Pd<sub>5</sub>Te<sub>4</sub> (P4/mmm, tetragonal) by r²SCAN+rVV10 => magnetic moment 0.0 μB/atom
Fe<sub>2</sub>Co<sub>2</sub>B (C2/m, monoclinic) by r²SCAN => density 8.01 g/cm³, energy above competing phases 71 meV/atom, cohesive energy 5.17 eV/atom, states at Fermi level 0.48 per eV per atom
MgFe5As6 (P21/m) by r²SCAN => density 6.75 g/cm³, energy above competing phases 119 meV/atom, cohesive energy 3.61 eV/atom, states at Fermi level 0.48 per eV per atom
MgV<sub>2</sub>S<sub>3</sub> (R-3c, rhombohedral) by GGA-PBEsol => volume 15 Å³/atom
W9Se13S17 (P1) by G0W0 with spin-orbit coupling => computed band gap 2.1 eV
MnCo<sub>3</sub>Ga<sub>8</sub> (P4/mmm, tetragonal), (210) surface by r²SCAN => surface energy 1.4 J/m2
Mn<sub>2</sub>Fe<sub>3</sub>Ge (P6<sub>3</sub>/mmc, hexagonal), (10-12) surface by r²SCAN => work function 3.9 eV
Co<sub>3</sub>WN<sub>5</sub> (P3m1, trigonal) by r²SCAN => largest atomic moment 2.38 μB, magnetisation 0.05 T, size of the spin polarisation at Fermi level 6 %, lead of parallel spins over the best other order -8 meV per magnetic atom
Ni3Si (Pm-3m) by r²SCAN => bulk modulus 241 GPa
MgBe<sub>12</sub>C<sub>5</sub>N<sub>2</sub> (R-3m, rhombohedral) by r²SCAN => density 2.63 g/cm³, energy above competing phases 8 meV/atom, cohesive energy 5.26 eV/atom
MnPO<sub>4</sub> (C2/c, monoclinic) by r²SCAN+U => magnetic moment 0.7 μB/atom
Zr<sub>6</sub>Si (I4/mcm, tetragonal) by r²SCAN => volume 22 Å³/atom
B<sub>3</sub>AsO<sub>6</sub> (R3, rhombohedral) by r²SCAN+rVV10 => magnetic moment 0.0 μB/atom
Ba<sub>2</sub>Mn<sub>2</sub>OSe<sub>2</sub>F<sub>2</sub> (I4/mmm, tetragonal) by r²SCAN => magnetic moment 0.0 μB/atom
Rh<sub>3</sub>Te<sub>8</sub> (R-3, rhombohedral) by r²SCAN => bulk modulus 66 GPa
Ac3Fe2Ge6 (P-4m2) by r²SCAN => bulk modulus 71 GPa
Ca<sub>4</sub>RuO<sub>6</sub> (R-3c, rhombohedral) by r²SCAN => largest atomic moment 1.14 μB, magnetisation 0.00 T, lead of parallel spins over the best other order -13 meV per magnetic atom
GaSnO<sub>2</sub> (C2/m, monoclinic) by r²SCAN+rVV10 => formation energy -1.6 eV/atom
Ta<sub>9</sub>W<sub>3</sub>Fe<sub>14</sub> (R3m, rhombohedral) by r²SCAN => computed band gap 0.0 eV
Cu<sub>3</sub>Pd(P<sub>2</sub>O<sub>7</sub>)<sub>2</sub> (P1, triclinic) by r²SCAN+rVV10 (remark: the magnetic order is undecided) => magnetic moment 0.0 μB/atom
WOs (Pmma), (011) surface by r²SCAN => work function 4.7 eV
BaZnSnSe<sub>4</sub> (P3<sub>1</sub>, trigonal) by r²SCAN => formation energy -1.1 eV/atom
YMgCo<sub>2</sub> (Pmma, orthorhombic) by GGA-PBEsol => bulk modulus 81 GPa
LiAgAl<sub>2</sub>S<sub>4</sub> (Pc, monoclinic) by r²SCANh => computed least direct gap 4.28 eV, computed band gap with spin-orbit coupling 4.05 eV, density 3.00 g/cm³, energy above competing phases 0 meV/atom